* rhombohedral As₂PoSe₂ (R-3m): r2SCAN+D4 volumetric mass density 6.51 g/cm^3, formation energy with respect to competing phases 77 meV/atom, DOS at the Fermi level 0.03 per eV per atom
* trigonal Na₃Li₃Cu₅F₂₁ (P321): r2SCAN+U volumetric mass density 3.34 g/cm^3, formation energy with respect to competing phases 20 meV/atom
* hexagonal CoPd₂ZrO₆ (P6₃/mcm): r2SCAN+U volumetric mass density 6.17 g/cm^3, formation energy with respect to competing phases 349 meV/atom
* monoclinic Y₅AsP₃ (Cm): HSE06 volumetric mass density 4.51 g/cm^3, formation energy with respect to competing phases 20 meV/atom
* MnFeCo2 (Fm-3m): OFR2 volumetric mass density 8.43 g/cm^3, DOS at the Fermi level 0.44 per eV per atom
* triclinic Mg₃CoFeS₅ (P1): r²SCAN volumetric mass density 2.73 g/cm^3, formation energy with respect to competing phases 68 meV/atom, atomization energy per atom 4.08 eV/atom
* monoclinic AgAsSe₃ (P2₁): r2SCAN+rVV10 volumetric mass density 5.64 g/cm^3, formation energy with respect to competing phases 130 meV/atom, atomization energy per atom 2.86 eV/atom, DOS at the Fermi level 0.21 per eV per atom
* cubic LaAuPb (F-43m): r²SCAN volumetric mass density 10.30 g/cm^3, atomization energy per atom 4.27 eV/atom, DOS at the Fermi level 0.009 per eV per atom
* PtIn2Te5 (Pmma): r2SCAN+rVV10 volumetric mass density 6.76 g/cm^3, formation energy with respect to competing phases 162 meV/atom, atomization energy per atom 3.25 eV/atom, DOS at the Fermi level 0.26 per eV per atom
* orthorhombic Ba₃YN₃ (Cmc2₁): r2SCAN+rVV10 volumetric mass density 5.65 g/cm^3, formation energy with respect to competing phases 79 meV/atom, atomization energy per atom 4.62 eV/atom
* Cu3WSe5 (C2): r2SCAN+rVV10 volumetric mass density 6.22 g/cm^3, formation energy with respect to competing phases 86 meV/atom, atomization energy per atom 4.06 eV/atom
* monoclinic AuSbO (P2₁/m): r2SCAN+rVV10 volumetric mass density 9.73 g/cm^3, formation energy with respect to competing phases 49 meV/atom, atomization energy per atom 3.92 eV/atom, DOS at the Fermi level 0.16 per eV per atom